Calculated properties

Crystal & Symmetry & System & Method & Remark & Result \\
\hline
BaCuBi & P63/mmc & Ge substituting for Bi, 1 in 8 & DFT (r2SCAN) & - & length of lattice vector a 4.658 Å; lattice parameter c 9.705 Å; average of the 3 shortest interatomic distances from the doping site 2.448 Å; ΔV/V (per-atom volumes) -1.488 % \\
ScZr3Sn2 & P-4m2, #115 & - & BEEF-vdW & - & density of states N(E) averaged over approximately EF ± 0.4 eV 0.902 states/eV per atom \\
Mn3Co & Fm-3m, #225 & (110) surface, t_film = 7.9 Å & vdW-DF-cx & - & calculated energy gap 0.00 eV \\
Ti3Sn & I4/mmm, #139 & (100) surface, t_film = 4.0 Å & DFT (r2SCAN) & - & surface energy σ 1.70 J m-2 \\
Li2TiN2 & P-3m1, #164 & (11-20) surface, t_film = 7.6 Å & rev-vdW-DF2 & doubtful: it includes the strain energy of another functional's geometry & surface energy σ 1.94 J m-2 \\
fluorite-type AuAl2 & - & (311) surface, t_film = 9.1 Å & DFT (PBEsol) & - & density of states N(E) averaged over approximately EF ± 0.2 eV 0.484 states/eV per atom \\
ZrCu2Zn10 & P-1, #2 & substitutional Mg impurity at the Zn site (MgZn) (10-fold site), substituted fraction x = 1/20 & SevenNet-0 (machine-learned potential) & - & ΔE_sub 0.32 eV \\
RuCoNi2 & R-3m, #166 & - & DFT (PBEsol) & - & formation energy per atom 0.14 eV atom⁻¹ \\
SrAgSbSe3 & P21/m, #11 & - & DFT (r2SCAN) & - & vt (polycrystal) 1.782 km/s; Debye temperature from elastic constants 197.9 K \\
Co4NiSi10 & I4/mmm, #139 & substitutional Ir impurity at the Co site (IrCo) (site 2 of 2), 6.25% Ir substitution & hybrid DFT (HSE06) & - & density of states N(E) averaged over approximately EF ± 0.4 eV 0.217 states/eV per atom \\
In2GaSb3 & C2/m & Sn substituting for Ga, 1 in 4 & DFT (PBEsol) & - & density of states N(E) averaged over approximately EF ± 0.4 eV 0.389 states/eV per atom \\
LaZrCu & Cmcm, #63 & - & DFT (PBEsol) & - & formation energy per atom -0.03 eV atom⁻¹ \\
MgFe6Ge4 & R-3m & (0001) surface, 13.0 Å film & DFT (r2SCAN) & - & electron work function 4.89 eV \\
Pt2B & Fddd, #70 & neutral Pt self-interstitial (Pt_i), 24 atoms/cell & DFT-LDA & - & density of states N(E) averaged over approximately EF ± 0.4 eV 0.379 states/eV per atom \\
CuTa2O6 & P-1, #2 & (001) surface, t_film = 11.9 Å & DFT (r2SCAN) & not the ground state & conduction band minimum below the vacuum level 3.85 eV \\
BiAs3Se6 & P21/m & (010) surface, 7.7 Å film & DFT-LDA & - & IP 5.47 eV \\
InAlSe2 & I4/mcm, #140 & (100) surface, t_film = 12.2 Å & hybrid DFT (HSE06) & - & electron work function 5.35 eV \\
La2Ni2Ga & C2/c, #15 & (010) surface, t_film = 11.0 Å & HSEsol & doubtful: it includes the strain energy of another functional's geometry & surface energy σ 1.22 J m-2 \\
Sc4Ru3Ga & R-3m, #166 & (10-10) surface, t_film = 6.5 Å & DFT (PBEsol) & - & electron work function 3.58 eV \\
LaNiO6I & P312 & (11-20) surface, 7.8 Å film & DFT (PBEsol) & - & surface energy σ 0.81 J m-2 \\
Ag12Zn3Sn & P4/mmm & - & DFT (PBEsol) & - & density of states N(E) averaged over approximately EF ± 0.4 eV 0.281 states/eV per atom \\
Al2GeSe & I-42d, #122 & (110) surface, t_film = 8.1 Å & hybrid DFT (HSE06) & - & calculated energy gap 1.40 eV \\
Ag2ZnF5 & Cmcm, #63 & (010) surface, t_film = 10.8 Å & r²SCAN+SOC & - & calculated energy gap 0.00 eV \\
La4Au2Ag3 & P-3m1, #164 & neutral missing Ag atom (VAg) (11-fold site), relative to the pure elements, supercell of 36 atoms & hybrid DFT (HSE06) & doubtful: it includes the strain energy of another functional's geometry & formation enthalpy 0.45 eV \\